DFT results

Li2CaAsP (Fmm2), Fmm2 ordered phase by HSE06 (remark: doubtful: it includes the strain energy of another functional's geometry) => ΔE relative to the I4mm configuration -1.171 meV/atom
Pt2CoPdNi4Si4 (Pmm2) by LDA (remark: doubtful: it includes the strain energy of another functional's geometry) => ΔE relative to the I4mm configuration -9.170 meV/atom
Ta3AgAu (Cm) by TM (remark: doubtful: it includes the strain energy of another functional's geometry) => ΔE relative to the I4mm configuration -0.890 meV/atom
HfZrTi2As2 (Cmmm) by vdW-DF-cx (remark: doubtful: it includes the strain energy of another functional's geometry) => ΔE relative to the I4mm configuration 0.139 meV/atom
K4Ca4AsP3 (P-1) by r2SCAN => ΔE relative to the I4mm configuration -0.154 meV/atom
Sr3MnFeO7 (Cmcm) by r2SCAN+rVV10 (remark: not the ground state; doubtful: it includes the strain energy of another functional's geometry) => ΔE relative to the I4mm configuration 2.819 meV/atom
Sc2Ti2BiSb (Cmmm) by r2SCAN+SOC (remark: doubtful: it includes the strain energy of another functional's geometry) => ΔE relative to the I4mm configuration 1.751 meV/atom
CsRbMgI4 (Cmmm) by B1WC (remark: doubtful: it includes the strain energy of another functional's geometry) => ΔE relative to the I4mm configuration -0.064 meV/atom